bare Mo(110) substrate, ordered monolayer of the phosphonic acid C10H6F17O3P (R-PO(OH)2 → RPO3* + H2, R = 1H,1H,2H,2H-perfluorodecyl), packing density 3.58 molecules/nm², 1 per supercell by optB88-vdW on rev-vdW-DF2 geometries (remark: not checked against measurements) → grafting energy per molecule from the vapour onto the ungrafted surface (favourable when negative) -4.55 eV
D024 Pd3Zr [P6_3/mmc, hexagonal], relaxed using the r2SCAN functional by HSE06 + Boltzmann transport with a constant relaxation time (remark: the same calculation in r2SCAN missed its lab check on Hall coefficients for a constant mean free path; a component's sign depends on the scattering that is assumed) → normal Hall coefficient at 295 K (low field along a, negative for n-type conduction) 8.15 ×10⁻¹⁰ m³/C, R_H (ordinary, B → 0, B ∥ c, T = 295 K, negative if electron-like) 24.3 ×10⁻¹⁰ m³/C, direction-averaged initial slope dρ_H/dB of the ordinary Hall resistivity at 295 K (negative if electron-like) 13.5 ×10⁻¹⁰ m³/C